{"compound": "AuCdPd2Zn", "space_group": "Cmcm", "method": "DFT-PBEsol", "V/N [A^3/atom]": 16}
{"compound": "NiPd2Si4Zr", "space_group": "Pm", "system": "under biaxial strain of +0.75% in the (100) plane", "method": "DFT (r2SCAN)", "longest Zr bond length in the first coordination shell [Å]": 3.259, "strain component in the direction normal to (100) [%]": -0.939}